First-principles data

compound; space group; system; theory; remark; log10 of the diffusion coefficient in m²/s at 100 °C; log10 of the diffusion coefficient in m²/s at 400 °C; log10 of the diffusion coefficient in m²/s at 800 °C; diffusion Ea (local Arrhenius slope, 400 °C) [eV]; log₁₀ of the diffusivity prefactor in m²/s at 400 °C
CoSi2; Fm-3m; migration of the helium interstitial, along the migration path, He displaces a host Co atom and occupies its site; RPBE + harmonic transition-state theory on rescaled r2SCAN geometries and vibrations; "not checked against measurements; one saddle of the network is mostly a move of host atoms, with an assumed prefactor"; -35.5; -22.2; -16.0; 2.22; -5.5